Computed values

At the r²SCAN+rVV10 level, a 3-atom Ta nanocluster on the Si(100)-(2×1) surface whose dimer atoms are each terminated by one H (lowest-energy configuration found, surface reaction allowed) (remark: this method missed its lab check; an atom lies within the surface; includes the cost of raising sunken adatoms to the surface; it reacts with the surface, and a lower structure may well be missing) shows a −E_form per atom of the adsorbed cluster, relative to isolated adatoms (positive = stable) of 1.29 eV.
At the HSE06 on r²SCAN+rVV10 geometries level, a (111) superlattice of rock-salt MgO and ZnO (1 and 1 cation planes in turn, stress-free) (remark: not checked against measurements) shows an energy with respect to 0.5 rock-salt MgO + 0.5 wurtzite ZnO of 128.9 meV per formula unit.
At the PBEsol with a finer k-mesh on r²SCAN+rVV10 geometries level, a shorted capacitor of polar (Pca21) Hf0.5Zr0.5O2 (001) between RuAl(110) electrodes (8 cation planes thick, ordered alloy, CsCl-type RuAl strained to fit the film, abrupt single-domain model, polarization counted from cubic fluorite, with 1 O added for each outermost cation at its top interface) (remark: not checked against measurements; an electrode reconstructed) shows a net energy change on reversing the polarization from down to up of -0.34 J/m².
At the HSE06 on r²SCAN geometries level, an In atom (bonded to 6 O at 2.10 to 2.36 Å) in glassy In2O3 (quenched, defect-free, sample ID 5) (remark: such values missed their lab check, which had only other elements; a learned potential made the glass) shows a ¹¹⁵In NMR quadrupolar coupling parameter C_Q of 268 MHz.
According to rev-vdW-DF2, the sublimation 1/2 In2(C4H11OSi)2(CH2SiMe3)4(s) → InC12H33OSi3(g) (C4H11OSi has SMILES C[Si](C)(C)C[O-], CH2SiMe3 has SMILES C[Si](C)(C)[CH2-]) (molecular crystal, SG P-1, 2 f.u./primitive cell, hypothetical packing modeled on the Ga analog) (remark: this method missed its lab check on differences between like compounds; this functional's sublimation energies depend on the pseudopotentials) has a magnitude of the static lattice energy (vibrations neglected) of 185.5 kJ/mol and an enthalpy of sublimation at 298 K of 180.6 kJ/mol.
According to DD-r²SCAN, the (Cu_Zn–V_O) defect complex in B4 zinc oxide (M_tot = 1 μ_B at q = 0, M_tot = 0 μ_B at q = -1) (remark: one charge is never the lowest (negative U)) has a (0/-1) level relative to the valence band maximum of 2.44 eV and a (0/-1) level's depth below the conduction band minimum of 0.91 eV.
According to ωB97M-V/C-PCM//B3LYP-D4, the aqueous cleavage of the Si-H bond of SiH2(OH)-H by HF (3 further explicit waters, etchant at 1 mol/L, associative path) (remark: this method missed its lab check) has a Gibbs free energy barrier at 25 °C (largest rise from the reactants or any preceding minimum) of 68.0 kJ/mol and a log10(k_Eyring/s⁻¹) per bond at 25 °C with 1 mol/L etchant of 0.9.
At the PBEsol on HSE06 geometries level, the (Hf_Al–V_O) defect complex in corundum (aluminum oxide) (charge -2, spin 1/2, about C1 symmetry, nucleus: Al with 6 O at 1.79 to 2.00 Å, 3.0 Å from the atom with the most spin) (remark: the isotropic part lacks core polarization) shows an isotropic ²⁷Al HFCC of 30.6 MHz and a ²⁷Al anisotropic hyperfine constant b (A∥ = a + 2b) of 0.91 MHz.
According to HSE06 on r²SCAN geometries, an O atom (neighbours Ga at 1.87 Å (which has 4 O), Ga at 1.88 Å (4 O), Ga at 1.92 Å (4 O); 2.9 Å from the defect) at an O vacancy (charge 0; the missing O was bonded to 1 In and 2 Ga; nearest metals Ga at 1.6 Å, In at 1.7 Å, Ga at 2.8 Å, Ga at 3.2 Å and Ga at 3.6 Å) in a-InGaZnO (In:Ga:Zn = 2:3:1) (remark: such values missed their lab check; a learned potential made the glass; includes a lasting rearrangement of the glass) has a ¹⁷O C_Q of 4.11 MHz and an EFG tensor asymmetry of 0.05.
At the HSE06 ΔSCF on r²SCAN geometries level, Sc on Al's site next to a vacancy of N in wurtzite AlN [P63mc] (charge +1, atom: Sc with 4 N at 2.02 to 2.88 Å, part of the defect) (remark: such values missed their lab check, which had only other elements) shows a Sc 2p XPS chemical shift vs. Sc on the Al site (q = 0) of 0.77 eV.
According to optB88-vdW//rev-vdW-DF2, the reaction Ir(CH2CHCHCH2)(Cp)* → Ir(CH2CHCHCH2)* + (Cp)* on Ir(100) (remark: the same calculation in rev-vdW-DF2 missed its lab check; no saddle was found on the path) has an energy barrier of the proposed pathway from the adsorbed reactant of 0.24 eV and an E_max of the proposed path vs. gas-phase reactant of -1.19 eV.
According to r²SCAN+rVV10, As on Te's site in Mg3CdTe4 [P-43m] (an ordered alloy) has a Q_Bader(As), q = +1 of -1.35 e and a Q_Bader(As), q = -1 of -1.83 e.
At the LAK on r²SCAN geometries level, an In atom (neighbours O at 2.12, 2.12, 2.15 and 2.29 Å; H at 2.05 Å; nearest metal Zn at 3.21 Å; 2.05 Å from the defect) at an O vacancy with one H 2.2 Å away (charge 0; as H on metal; the missing O was bonded to 2 In and 1 Ga; the metals nearest to the vacant site are Ga at 1.7 Å, In at 2.0 Å, In at 2.4 Å, Ga at 3.4 Å and Zn at 3.5 Å) in a-InGaZnO (In:Ga:Zn = 3:1:2) (remark: a learned potential made the glass; this form is never the stable one in HSE06) shows an integrated s spin density within the atom's PAW sphere of 0.006 electrons, a p-orbital spin population in the atom's PAW sphere of 0.013 electrons and a d-orbital spin population in the atom's PAW sphere of 0.007 electrons.
According to LAK on r²SCAN geometries, an H atom (of a hydroxyl; nearest O at 0.975 and 2.13 Å; its O has Zn at 1.99 Å (which has 4 O), Zn at 2.14 Å (5 O), In at 2.39 Å (6 O)) at interstitial H (charge -1; as a hydroxyl; nearest metals Zn at 2.4 Å, In at 2.5 Å, Zn at 2.6 Å, In at 2.7 Å and Zn at 2.7 Å) in amorphous In-Zn oxide (In:Zn = 1:2) (remark: such values missed their lab check, which had only other elements; a learned potential made the glass; it may ionize in a larger cell; metals trap two of the electrons, and in HSE06 such forms are almost never as stable as charge +1) has a C_Q(²H) of 0.269 MHz and an EFG tensor asymmetry of 0.04.
At the DFT (r2SCAN) level, a Zn atom (bonded to 4 O; 3.83 Å from the defect) at interstitial H (charge +1; as a hydroxyl; nearest metals In at 2.6 Å, In at 2.7 Å, In at 2.8 Å, Zn at 3.0 Å and In at 3.1 Å) in non-crystalline In-Zn oxide of metal composition In:Zn = 1:1 (remark: not checked against measurements; a learned potential made the glass; without the cell's charged background, about 0.2 eV higher per unit of positive charge; with the core hole its sign may differ) shows an initial-state zinc 1s core-electron binding energy minus its mean value in the film without defects of 0.20 eV and a Zn 1s binding energy shift in the initial-state approximation, relative to the same atom without the defect of 0.14 eV.
According to DFT (r2SCAN), the (C_As–Sn_In) defect complex in CuAu-type InGaAs2 (atomically ordered alloy, global-minimum geometry for each charge state q) (remark: not checked against measurements) has a lowest principal elastic dipole moment at charge 0 (positive sign: defect expands the lattice) of -12.3 eV, an intermediate eigenvalue of the elastic dipole tensor in charge state 0 (positive for lattice expansion) of -12.2 eV and a largest eigenvalue of the defect force-dipole tensor at charge 0 (positive when the defect expands the lattice) of -10.3 eV.
At the ωB97X-D3(BJ) level, SiBr2Cl2 + HCl → SiBrCl3 + HBr (gas-phase protonolysis) shows a ΔS of reaction at 1 bar and 298 K of -2.5 J/(mol K) and a vibrational zero-point term in ΔrH of -0.4 kJ/mol.
At the DFT (r2SCAN) level, Ni diffusion by exchange with a vacancy in silver [Fm-3m] (substitutional on the Ag site, paired with V_Ag) (remark: not checked against measurements) shows an activation energy for migration in three dimensions of 0.82 eV, a highest saddle-point energy for solute jumps, relative to the most stable solute–vacancy pair of 0.82 eV and a binding energy of the solute–vacancy pair (positive values mean binding) of 0.02 eV.
At the HSE06 on r²SCAN geometries level, an O atom (bonded to 4 In; 3.16 Å from the defect) at an O vacancy holding one H (charge +1; as H on metal; the missing O was bonded to 2 In and 1 Ga; nearest metals In at 1.9 Å, In at 2.1 Å, Ga at 2.7 Å, Ga at 3.1 Å and Ga at 3.4 Å) in a-InGaZnO (In:Ga:Zn = 3:2:1) (remark: such values missed their lab check; a learned potential made the glass) shows a ¹⁷O C_Q of 1.51 MHz.
According to PBEsol on HSE06 geometries, the (Si_Hf–Zr_Hf) defect complex in monoclinic hafnia (charge +1, spin 1/2, about C1 symmetry, nucleus: Hf with 7 O at 2.05 to 2.23 Å, 2.18 Å from the atom with the most spin) (remark: the isotropic part lacks core polarization) has a ¹⁷⁷Hf Fermi contact hyperfine interaction of -7.99 MHz and a ¹⁷⁷Hf dipolar HFC A_dip (A∥ = A_iso + 2A_dip) of 0.39 MHz.
At the HSE06 on r²SCAN+rVV10 geometries level, Lu-doped layered hexagonal GaN (33.3% of cation sites, layers held flat) (pinned to the wurtzite polymorph's (0001) surface mesh, biaxial in-plane strain of +2%, cation disorder from a single Ga32Lu16N48 SQS) (remark: not checked against measurements) shows a valence band maximum relative to that of the wurtzite film, aligned at the anions of 0.67 eV and a lowest unoccupied level with respect to that of the wurtzite film, using the anions for alignment of 0.23 eV.
At the PBE0-D3(BJ)//ωB97X-D3(BJ) level, the gas-phase dissociative electron attachment e⁻ + Cu(acac)(C2Me2) → Cu(C2Me2) + acac⁻ (C2Me2: 2-butyne, acac: acetylacetonato) (remark: not checked against measurements) shows a thermodynamic threshold energy at 0 K of 1.80 eV.
According to r²SCAN+rVV10//rev-vdW-DF2, the reaction Si(CH3)2(N(C(CH3)(NCH(CH3)2))(CH(CH3)2))* → Si(CH3)(N(C(CH3)(NCH(CH3)2))(CH(CH3)2))* + CH3* on Co(0001) (remark: the same calculation in rev-vdW-DF2 missed its lab check; its magnetic state may differ from rev-vdW-DF2's) has an activation energy from the adsorbed reactant of 0.96 eV.
At the r²SCAN+rVV10 level, a shorted capacitor of wurtzite Ga0.67Sc0.33N (0001) between Al-ended NiAl(001) electrodes (8 cation planes thick, ordered alloy with zigzag chains of the rarer cation, CsCl-type NiAl strained to fit the film, abrupt single-domain model, at the interface that the polarization points away from) (remark: not checked against measurements) shows an areal density of N(film)–Al(electrode) contacts of 10.6 per nm², a min. contact length (film N to electrode Al) of 1.88 Å, an average N(film)–Al(electrode) bond length of 1.93 Å, an areal density of Ga(film)–Al(electrode) contacts of 2.3 per nm², a min. contact length (film Ga to electrode Al) of 2.88 Å and an average Ga(film)–Al(electrode) bond length of 2.88 Å.
At the PBEsol on HSE06 geometries level, Al on Zr's site next to N on O's site in monoclinic ZrO2 [P21/c] (charge +3, spin 1/2, on the O site with 3 Zr at a mean 2.09 Å, about C1 symmetry) shows a total spin population on the Al atoms of 0.01 electrons, a total spin population on the N atoms of 0.50 electrons, a total spin population on the O atoms of 0.43 electrons and a total spin population on the Zr atoms of 0.06 electrons.
At the rev-vdW-DF2 level, SiH4 on Si-terminated NbSi2(10-12) with a preadsorbed N(CH3)2 density of 3.9 × 10¹⁴ cm⁻² (slab cell with a surface area of 1.53 nm²) (remark: this method missed its lab check on clean surfaces; the layer rearranges into a higher form than its reference, and a lower one may exist; it may split as it lands) shows an adsorbate binding energy (negative = attractive) of -0.30 eV.
According to r²SCAN on r²SCAN+rVV10 geometries, one NH3 molecule in GeSe2 with an amorphous structure (lowest-energy interstitial site of one cell, centre 2.79 Å from the nearest pristine host atom, shortest contact with the host N···Ge 1.99 Å) (remark: not checked against measurements; a learned potential made the glass; bonds of the glass change) has a binding energy of the dissolved species in the host (free gas as zero, negative if bound) of -0.85 eV.
According to RPBE-D3(0) on r²SCAN+rVV10 geometries, a free-standing 1H-WSe2 monolayer with one top-face Se monovacancy and a single Ne atom on the sheet (remark: r2SCAN+rVV10 missed its lab check on the few such cases measured; new bonds form within the sheet) has an E(in-pore minimum) − E(sheet) − E(free gas) of 2.99 eV.
According to rev-vdW-DF2, an ordered monolayer of the alcohol C8H18O (R-OH → RO* + ½ H2, R = octyl) on (111) face of bare rhodium (5.36 × 10¹⁴ molecules/cm², 1 per cell) (remark: this kind of calculation missed its lab check; such tilts were far too large) has an off-normal tilt of the molecular chains of 14 deg.
At the DFT (r2SCAN) level, a Cr_Hf center in hafnium nitride [Fm-3m] (remark: not checked against measurements) shows a solution energy of Cr relative to bulk Cr and bulk Hf of 2.55 eV.
According to HSE06 on r²SCAN geometries, an O atom (bonded to 2 In and 1 Ga; to 2 In and 2 Ga without the defect; 2.26 Å from the defect) at an O vacancy (charge +2; the missing O was bonded to 1 In, 1 Ga and 2 Zn; nearest metals Ga at 2.1 Å, Zn at 2.4 Å, In at 2.6 Å, Zn at 2.8 Å and In at 3.1 Å) in a-InGaZnO (In:Ga:Zn = 2:1:2) (remark: such values missed their lab check; a learned potential made the glass; includes a lasting rearrangement of the glass) has a ¹⁷O C_Q of 5.10 MHz.
At the DFT (r2SCAN) level, an O atom (bonded to 1 In, 1 Ga and 1 Zn at 1.81 to 2.01 Å) in a-InGaZnO (In:Ga:Zn = 1:4:1) (quenched, defect-free, sample ID 3) (remark: such values missed their lab check; a learned potential made the glass) shows a ¹⁷O C_Q of 5.25 MHz and an EFG tensor asymmetry of 0.78.